Simulation summary

## (10-10)-oriented Cu3Mg2P surface [P63/mmc], 12.9 Å thick film
HISS results
calculated band gap: 0.00 eV

## AlPtLa2 [R3m], Al-site Ga (Ga_{Al}), on 1 of 8 sublattice sites
r2SCAN+SOC results
density of states within about 0.4 eV of the Fermi level: 0.707 states/eV per atom

## (10-10)-oriented PdCo surface [P-3m1], 4.6 Å thick film
WC results
work function: 4.85 eV

## SnZn2Mg3 [P4/mmm]
r2SCAN meta-GGA results
volume: 19.5 Å³/atom

## Cs2CdAsH [P21/m], (100) surface, 21.7 Å film
r2SCAN meta-GGA results
distance between the film's outermost nuclei: 19.27 Å
shortest distance between two atoms: 1.878 Å

## ZrBaP2 [R-3m], neutral vacancy on the Zr sublattice (V_{Zr}), 28-atom simulation cell
HSE06 hybrid DFT results
remark: doubtful: the average over energy may be far from the value at the Fermi level itself, and can even change the other way
density of states within about 0.4 eV of the Fermi level: 0.402 states/eV per atom

## orthorhombic ruthenium diboride, Ru-site Mg (Mg_{Ru}), on 1 of 8 sublattice sites
rev-vdW-DF2 results
remark: doubtful: it includes the strain energy of another functional's geometry
substitution energy: 2.68 eV

## (10-10)-oriented Al3PtY3Si2 surface [P-62m], 17.8 Å thick film
MS-B86bl results
density of states within about 0.2 eV of the Fermi level: 0.312 states/eV per atom